First-principles data

1. ZnO, Ag_{Zn}–Al_{Zn} pair, charge +1, C1 symmetry, local vibrational mode: the 7th highest of 8, in a phonon gap: r2SCAN meta-GGA angle between the c axis and the displacement of the defect Al atom 16 °